[r2SCAN meta-GGA] (0 0 1)-oriented Co2NiSn3 surface (Cmmm) (remark: on the Co2NiSn side of (001), S next to Co, H to Co and Ni): r2SCAN dissociative adsorption energy of H2S (adjacent fragments) = -1.77 eV
[r2SCAN+rVV10] NaSrAlH2F4 (P321): net magnetization = 0.0 μ_B/atom
[the study of a defect (r2SCAN+rVV10, against HSE06's band edges)] ordered Cd0.5Zn0.5SiAs2 (I-4), H_i center: energy of formation of the defect with the Fermi energy at the gap centre, in the growth limit that favours it = 1.84 eV
[r2SCAN+rVV10] Bi2Ge2S5 (P-3m1): density = 5.75 g/cm3, energy relative to competing phases = 84 meV atom⁻¹, atomisation energy per atom = 3.46 eV atom⁻¹
[r2SCAN meta-GGA] Li7Ta11N16 (P2/c), (100) surface: r²SCAN adsorption energy of H = 0.05 eV
[r2SCAN+rVV10] Ba2NiZn (R3m): V/N = 35 Å^3/atom
[G0W0@r2SCAN (with r2SCAN's spin-orbit coupling added)] K3BiO3 (I-43m): minimum vertical band gap from one-shot GW with spin-orbit coupling = 4.93 eV, calculated minimum direct gap minus fundamental gap from G0W0 with spin-orbit coupling = 0.03 eV
[r2SCAN+rVV10] ordered BeTe0.5Se0.5 (Pna21): V/N = 20 Å^3/atom
[r2SCAN+U] SrCa8Cu7F32 (Pmmm) (remark: the magnetic order is undecided): net magnetization = 0.0 μ_B/atom
[r2SCAN meta-GGA] cubic GaAs: formation energy per atom = -0.5 eV atom⁻¹; vs measured: formation enthalpy = -17 kcal/mol (298 K)
[r2SCAN meta-GGA] Ir3Pt2Pb2Sn4 (P-3m1): net magnetization = 0.0 μ_B/atom
[r2SCAN+rVV10] (0001)-oriented TlSnNb2S4 surface (P-6m2): electron work function = 3.0 eV
[HSE06 hybrid DFT] ordered Mg0.5Cd0.25Zn0.25O (I-42m): calculated VBM–CBM gap = 3.0 eV
[HSE06 hybrid DFT] CuZn9S9I (Pmc21): calculated minimum direct band gap = 2.13 eV
[r2SCAN+U] Ti24Ta2O53 (C2) (remark: the crystal is unstable): decomposition energy per O2 released = 1.34 eV per molecule
[r2SCAN meta-GGA] Sr5Sn2P6 (Pbam), (100) surface (remark: may be polar): surface energy = 0.7 J/m2
[the study of doping limits (r2SCAN+rVV10, against HSE06's band edges)] Na6SeS5 (P31m): p-type dopability limit above the valence band edge = -0.64 eV, n-type pinning energy below the CBM = 0.58 eV
[r2SCAN meta-GGA] Li2SrGeO4 (P3121), Li_i center: Li binding energy (one added atom) = -1.10 eV, insertion voltage V_ins (one Li atom added) = -1.10 V, relaxation volume of one Li interstitial = 9.0 Å^3, Δμ_tot of the cell upon incorporation of a single Li atom = 1 μB, potential at which lithium uptake begins = -1.10 V
[r2SCAN+D4] Th2N3H2 (R-3m): formation energy per atom = -1.2 eV atom⁻¹
[r2SCAN meta-GGA] SrCu2O4 (I41/a): density = 5.52 g/cm3, energy relative to competing phases = -90 meV atom⁻¹, atomisation energy per atom = 4.46 eV atom⁻¹
[r2SCAN meta-GGA] YNiSi (P63/mmc): density = 5.36 g/cm3, atomisation energy per atom = 5.30 eV atom⁻¹, DOS at E_F = 0.861 per eV per atom
[r2SCAN meta-GGA] (1 0 1)-oriented TiMo2Au surface (P42/mmc): electron work function = 4.2 eV
[r2SCAN+rVV10] Rb6ZnAs2Te (R-3m): V/N = 43 Å^3/atom
[r2SCAN+rVV10] GaCl3 (P-31m): formation energy per atom = -1.4 eV atom⁻¹; vs measured: GaCl3 (phase not stated): formation enthalpy = -1.359 eV/atom (298 K)